We ran HSE06 hybrid DFT on an O vacancy with added 2 H near the interface of amorphous SiO2 on amorphous InGaZnO4 (model 2) (distance from interface 2 into the amorphous SiO2: 5.7 Å) (remark: one site in one model; the passivant doesn't stay bonded at the defect; includes a wider rearrangement of the stack; an unsure charge correction; this method missed its lab check) and found that its +4/0 CTL referenced to the VBM of amorphous InGaZnO4 is 2.21 eV. When an O vacancy near the interface of amorphous Al2O3 on amorphous InGaZnO4 (3.9 Å into the amorphous InGaZnO4 from interface 2, at a site bonded to 3 Ga + 1 Zn) is calculated with HSE06 hybrid DFT (remark: one site in one model; one charge is only metastable; the glass itself may hold the carrier; an unsure charge correction; this method missed its lab check), the +1/0 CTL referenced to the VBM of amorphous InGaZnO4 is 2.67 eV, the (+1/0) charge transition level below the CBM of amorphous InGaZnO4 is -0.05 eV, the +1/0 CTL referenced to the VBM of amorphous Al2O3 is 2.58 eV and the (+1/0) charge transition level below the CBM of amorphous Al2O3 is 2.86 eV. When substitutional Si on an Hf site near the amorphous HfO2/amorphous InGaZnO4 interface (a-HfO2 side, 2.5 Å from interface 2, site with 6 O nearest neighbors) is calculated with HSE06 hybrid DFT (remark: one site in one model; a metastable level; the glass itself may hold the carrier; includes a wider rearrangement of the stack; this method missed its lab check), the +2/+1 CTL referenced to the VBM of amorphous InGaZnO4 is 2.01 eV, the (+2/+1) charge transition level below the CBM of amorphous InGaZnO4 is 0.62 eV, the +2/+1 CTL referenced to the VBM of amorphous HfO2 is 1.54 eV, the (+2/+1) charge transition level below the CBM of amorphous HfO2 is 4.01 eV, the +1/0 CTL referenced to the VBM of amorphous InGaZnO4 is 0.89 eV and the (+1/0) charge transition level below the CBM of amorphous InGaZnO4 is 1.73 eV.